Crystal & Symmetry & Method & Remark & ΔE$_{mix}$ vs. Fm$\bar{3}$m Ca and Fm$\bar{3}$m Ag [meV per atom] \\
\hline
Ca3Ag & Pm-3m & r²SCAN & doubtful: the cell and its end members may not have kept one structure & 0.282 \\